DFT results

1. BaPbHf₂O₆ (space group Pmm2), shear strain of +6.75% between the [001] and [010] directions: GW (G0W0 from PBE) theoretical smallest direct gap 4.658 eV
2. In₃NAs₂ (space group P3m1): DFT (r2SCAN) lattice constant a 4.053 Å, lattice constant c 20.15 Å, density 5.888 g/cm³, mean distance to the nearest neighbour 2.406 Å, shortest distance from In to its first shell of neighbours 2.161 Å, longest distance from In to its first shell of neighbours 2.648 Å
3. NiCN₂ (nickel cyanamide) (space group P6₃/mmc): DFT (r2SCAN) (remark: not the ground state; doubtful) theoretical band gap 0.00 eV
4. Ni₆CuAgGa₄ (space group I4/mmm): LDA (VWN) theoretical band gap 0.00 eV
5. In₆PSb₅ (space group Pmm2): PET-OMAD-S (machine-learned potential) formation energy -0.08 eV per atom
6. Ta₂MoGe₂Si₄ (space group C2), P = 3 GPa: DFT (r2SCAN) theoretical band gap 0.00 eV
7. HfIrPd (space group Cmcm): SevenNet-0 (machine-learned potential) (remark: doubtful: it relaxed to a cell whose proportions differ from the given one's by over 8%) volume 16.9 Å³ per atom
8. Ni₃Te₄ (space group R-3m), P = 5 GPa: DFT (r2SCAN) change in volume -6.511 %
9. ScInGaAlO₆ (space group R3): MS1 theoretical band gap 3.21 eV
10. Y4N2STe2 (space group C2/m), +0.8% uniaxial strain along [001]: DFT (r2SCAN) theoretical smallest direct gap 1.367 eV
11. LaAuAg (space group I4mm), on the lattice of HfAuAg: HISS density of states within about 0.2 eV of the Fermi level 0.303 states/eV per atom, mean Fermi velocity 8.609 10⁵ m/s
12. Au₇Cu (space group Cmmm): AM05 density of states within about 0.2 eV of the Fermi level 0.270 states/eV per atom
13. NbPd5Si (space group P4/mmm): DFT-PBEsol elastic constant C33 295.2 GPa, elastic constant C44 67.70 GPa, Poisson's ratio (Hill average) 0.359, longitudinal speed of sound in a polycrystal 5.308 km/s, transverse speed of sound in a polycrystal 2.486 km/s, elastic Debye temperature 337.8 K
14. AgCdAlTe₃ (space group Cm): hybrid DFT (HSE06) theoretical smallest direct gap 1.294 eV
15. BeCu₂GeS₄ (space group Fmm2): DFT (r2SCAN) onset of strong absorption (10 per μm) 2.135 eV, reflectance at 589 nm 25.93 %, refractive index at 589 nm 3.002, extinction coefficient at 589 nm 0.442, refractive index at 193 nm 2.353, extinction coefficient at 193 nm 1.613
16. In₅AlP₃Sb₃ (space group Amm2): DFT-PBEsol lowest optical phonon at the zone centre (negative if imaginary) 19.48 cm⁻¹
17. Ti₅Rh₄Pt (space group P4/mmm): DFT-PBEsol bulk modulus 208 GPa
18. ordered AlAs₀.₇₅Sb₀.₂₅ (space group R3m), +2% uniaxial deformation along [0001]: hybrid DFT (HSE06) mean electron effective mass 0.32 electron masses
19. NpRh₂Si₂ (space group I4/mmm): HSE12 net magnetic moment 0.87 μB per atom
20. Cd₄SeSPo₂ (space group Ama2): hybrid DFT (HSE06) theoretical band gap 0.46 eV
21. TmCuGe (space group P6₃mc), -2.4% uniaxial deformation along [11-20]: DFT-PBEsol mean transverse strain 1.097 %
22. LiCaLuF6 (space group P3), +1.6% uniaxial strain along [1-100]: hybrid DFT (HSE06) theoretical smallest direct gap 10.20 eV
23. Ag₂InGaTe₄ (space group I-42m): DFT-PBEsol lattice constant a 6.269 Å, lattice constant c 12.78 Å, density 6.021 g/cm³, mean distance to the nearest neighbour 2.693 Å
24. ZrAu4 (space group I4/m), +2% biaxial strain in the (001) plane: r2SCAN+SOC density of states within about 0.2 eV of the Fermi level 0.318 states/eV per atom, energy relative to the unstrained cell 3.559 meV/atom, mean in-plane stress, positive in tension 1.498 GPa